At the hybrid DFT (HSE06) level, the C_Si-Al_Si associate in alpha-quartz silicon dioxide (in its lowest form at each charge) (remark: the supercell may bias an open shell's anisotropy; not checked against measurements) shows a Fermi level above EV at which the stable charge state changes between 0 and -1, for a hydrostatic volume change of -1.5% of 2.120 eV, a Fermi level above EV at which the stable charge state changes between 0 and -1, for a hydrostatic volume change of +1.5% of 2.233 eV, a (0/-1) charge transition level above the VBM at -2% biaxial strain in the (001) plane of 2.035 eV, a (0/-1) charge transition level above the VBM at +2% biaxial strain in the (001) plane of 2.312 eV, a (0/-1) charge transition level above the VBM at -1% strain under uniaxial stress along [100], most favorable defect orientation of 2.148 eV and a (0/-1) charge transition level above the VBM at +1% strain under uniaxial stress along [100], most favorable defect orientation of 2.184 eV.
At the harmonic transition-state theory on optB88-vdW//rev-vdW-DF2 level, RhCl(CO)2* dissociation to Rh(CO)2* + Cl* at the (111) surface of rhodium (remark: the same calculation in rev-vdW-DF2 missed its lab check on barriers; a ligand is bound by another atom than usual) shows a log10 kb (s⁻¹ per site, unit coverages) at 300 °C of 9.7.
According to B2GP-PLYP-D3(BJ)//ωB97X-D3(BJ), the gas-phase dissociative electron attachment e⁻ + V(NtBu)H3 → V(NtBu)H2 + H⁻ (remark: not checked against measurements; the double hybrid and the other functionals disagree; spin-contaminated) has a thermodynamic energy threshold E_thr at 0 K of 2.48 eV.
At the DD-PBE0 on HSE06 geometries level, the S_As-Ga_As associate in cubic gallium(III) arsenide (charge +1, spin 1, about Cs symmetry, nucleus: Ga with 4 Ga at 2.39 to 2.52 Å, part of the defect and with the most spin) (remark: the ground state is unsure) shows a net spin within the atom's Voronoi cell of 0.431 electrons.
According to ωB97M-V//ωB97X-D3(BJ), the gas-phase dissociative ionization e⁻ + CoH(iPr-amd) → CoH⁺ + iPr-amd + 2 e⁻ (iPr-amd: N,N'-diisopropylacetamidinato) (remark: not checked against measurements) has a thermodynamic energy threshold E_thr at 0 K of 11.60 eV.
According to r2SCAN+rVV10, one H2 molecule in LaAlO3 in the amorphous state (at one cell's bottleneck, in a ring of 1 Al, 3 La and 4 O atoms, centred 1.83 Å from the nearest atom of the undisturbed glass, closest contact H to O 1.89 Å, at the transition state) (remark: a learned potential made the glass; for the intact gas, which may also react with the glass; a lower path may be missing) has a harmonic wavenumber ν̃ of the highest-frequency guest mode in a rigid glass matrix of 4090 1/cm, a rigid-host harmonic frequency ω of guest mode 2 (in descending order of frequency) of 1180 1/cm, a 3rd highest harmonic normal-mode frequency of the gas species with the glass network fixed of 1050 1/cm, a 4th largest harmonic wavenumber of the guest species with the host immobilized of 610 1/cm and a 5th largest harmonic wavenumber of the guest species with the host immobilized of 550 1/cm.
At the r2SCAN on r2SCAN+rVV10 geometries level, a B atom (in BCl2; bonded to 2 Cl, and to 2 Al of the surface) of the adsorbed product of the step BCl3 → BCl2* + Cl* on bare Al(111) (coverage 0.91 per nm²) (remark: the product may have lower forms) shows a Bader charge on B in the ground state of -0.01 e, a final-state Bader charge of B, including the core-hole charge of -0.80 e and a Bader electron gain ΔN of the adsorbate in response to core ionization (overestimates the transferred charge) of 1.01.
According to HSE06 on r2SCAN geometries, an Ag atom dissolved interstitially in amorphous HfSiO4 (Fermi level at mid-gap) (remark: not checked against measurements; a learned potential made the glass) has a charge state with the lowest formation energy of 1 e.
According to LAK on r2SCAN geometries, a Ga atom (bonded to 5 O at 1.88 to 1.96 Å) in Ga2O3 in the amorphous state (defect-free, quenched sample 6) (remark: such values missed their lab check; a learned potential made the glass) has a ⁷¹Ga C_Q of 19.4 MHz.
According to ωB97X-D3(BJ), gaseous Fe(CO)3(py)⁺ (quartet, cation of: tricarbonyl(pyridine)iron) (remark: a ground state's spin is unsure) has an E_ZPE of 3.111 eV.
At the transition-state theory on PBEsol with r2SCAN+rVV10's prefactor level, an isolated Ga atom on Cl–Si(111) with one Cl bonded to every outermost Si atom (remark: the same calculation in r2SCAN+rVV10 missed its lab check on barriers; only a scale, as the barrier is under 3 kT) shows a surface-diffusion hop rate per path, lowest-barrier direction, 400 °C of 9.4e+10 s⁻¹.
According to hybrid DFT (HSE06), the N_O-N_O associate in tetragonal hafnium orthosilicate (HfSiO4) in #141 (charge -1, spin 1/2, about C1 symmetry, nucleus: O with 1 Si at 1.62 Å and 2 Hf at 2.18 to 2.23 Å, 2.85 Å from the atom with the most spin) (remark: this charge is never the stable one) has a principal component of A(¹⁷O) with the smallest absolute value of -5.37 MHz, a ¹⁷O principal hyperfine coupling constant (middle by magnitude) of -5.46 MHz, a ¹⁷O HFC principal value Aii (greatest in magnitude) of -13.1 MHz and a core spin-polarisation contribution to A_iso(¹⁷O) of 1.80 MHz.
At the r2SCAN ΔSCF on HSE06 geometries level, an As atom (bonded to 1 Si at 2.52 Å, 1 Ga at 2.59 Å and 2 In at 2.63 to 2.67 Å; bonded to the added Si; 1.9 Å into the In0.5Ga0.5As from the interface) at a Ga dangling bond (backed by two As and one O) with Si in place of the Ga (charge +1; spin moment 1 μB; 0.5 Å into the In0.5Ga0.5As from the interface) in a stack of Al2O3 on cation-terminated In0.5Ga0.5As(001) (remark: atoms' shifts narrowly missed their lab check; one small model of the interface; the alloy is an ordered stand-in; the mean of any spin-split line; the defect has rebonded away from its first site) shows an As 3d core-level shift relative to the same atom in the defect-free structure of 0.48 eV.
According to LAK on r2SCAN geometries, a Ga atom (bonded to 5 O at 1.84 to 2.06 Å) in In-Ga-Zn oxide (amorphous, 1:2:1 metal atomic ratio) (defect-free, quenched sample 7) (remark: such values missed their lab check; a learned potential made the glass) has a ⁷¹Ga C_Q of -14.0 MHz.
According to HISS, interstitial H in a non-crystalline In-Si-Zn mixed oxide (In:Si:Zn = 3:1:2 by moles of metal) (mean over sites) (remark: a learned potential made the glass; not checked against measurements; in r2SCAN it would probably ionise first at some sites) has a smallest activation energy for an elementary H jump between metal cations, charge state -1 of 0.92 eV.
At the DD-PBE0 on HSE06 geometries level, the Vac_O-Al_Ge associate in rutile germanium oxide in #136 (charge 0, spin 1/2, about C2v symmetry, nucleus: O with 3 Ge at 1.88 to 1.90 Å, 1.9 Å from the atom with the most spin, mean of 4 alike) (remark: this charge is never the stable one) shows an isotropic hyperfine interaction with the oxygen-17 nucleus of -48.5 MHz, a ¹⁷O anisotropic HFCC A_aniso (A∥ = A_iso + 2A_aniso) of -4.96 MHz, a CQ(¹⁷O) of 8.01 MHz and a net spin within the atom's Voronoi cell of 0.039 electrons.